Simulation summary

| formula | symmetry | method | remark | E_form [eV atom⁻¹] | experiment |
|---|---|---|---|---|---|
| AgBaI₅Br | P1, triclinic | LDA | doubtful: it includes the strain energy of another functional's geometry | -1.06 | - |
| SnSrNaK | F4̄3m, cubic | RPA@r²SCAN | - | -0.35 | - |
| Zn2C3 | C2/m | r²SCAN | - | 0.51 | - |
| SrSb₂Sc₂O₇ | R32, rhombohedral | AM05 | doubtful: it includes the strain energy of another functional's geometry | -2.39 | - |
| NbLaMg₂O₆ | R3, rhombohedral | LDA | - | -3.30 | - |
| InPdAu₂Cu | P3m1, trigonal | r²SCAN | doubtful: this method may have relaxed the cell to another structure than the given one | -0.10 | - |
| GaInB₃N₅ | Cm, monoclinic | r²SCAN+SOC | doubtful: it includes the strain energy of another functional's geometry | -0.52 | - |
| Rb3K3OSe2 | Fmm2 | HSE06 | - | -1.03 | - |
| ZnGaYLa | F4̄3m, cubic | PBEsol+SOC | - | -0.46 | - |
| Li2ZnGeTe4 | I-4 | r²SCAN | - | -0.62 | - |
| Au2ZnGeSe4 | I-4 | GGA-PBEsol | - | -0.18 | - |
| CaAl2Te4 | I422 | GGA-PBEsol | - | -0.74 | - |
| ScAl₂CrN | P4/mmm, tetragonal | PET-OMat-S (machine-learned potential) | - | -0.14 | - |
| RbPCl₆ | C2/m, monoclinic | HSE06 | - | -0.99 | - |
| GaCuAuLa | R3m, rhombohedral | r²SCAN+rVV10 | - | -0.52 | - |
| Pd₆NbSb | P4/mmm, tetragonal | PET-OMAD-S (machine-learned potential) | - | -0.40 | - |
| VTaN | P31m, trigonal | PBEsol+SOC | doubtful: it includes the strain energy of another functional's geometry | -1.04 | - |
| Pb₄SrSe₂S₃ | Immm, orthorhombic | GAM | - | -0.70 | - |
| SnHfSc | P4/nmm, tetragonal | LDA | doubtful: it includes the strain energy of another functional's geometry | -0.55 | - |
| PdRuP | P4/nmm, tetragonal | MACE-MPA-0 (machine-learned potential) | - | -0.52 | - |
| Cu₃Rh | Pmm2, orthorhombic | HSE06 | doubtful: it includes the strain energy of another functional's geometry | 0.05 | - |
| Ni2CuIn | P4/mmm | vdW-DF-cx | - | -0.01 | - |
| sodium azide | P4/mmm, tetragonal | SevenNet-l3i5+D3(BJ) (machine-learned potential) | - | -0.18 | NaN3 (R-3m): formation enthalpy = 22 kJ/mol, or 0.057 eV/atom (298 K) |
| ordered RbMg₀.₅Zn₀.₅F₃ | Fm3̄m, cubic | GGA-PBEsol | - | -2.92 | - |